Calculated properties

aqueous conversion of [FeF2(OH)(H2O)3] (distorted octahedral, sextet) to [FeF2(OH)(H2O)] (tetrahedral, sextet), balanced with H2O(l)
functional: PBE0-D3(BJ)/SMD//B3LYP-D4 with no outer waters
remark: not checked against measurements
standard Gibbs energy change at 25 °C: 1.5 kJ/mol

amorphous InGaZnO4 (cooled at 270 K/ps), Ga atom (bonded to 4 O at 1.80 to 1.88 Å), defect-free, quenched sample 2
functional: LAK on r²SCAN geometries
remark: such values missed their lab check; a learned potential made the glass
C_Q(⁷¹Ga): 13.9 MHz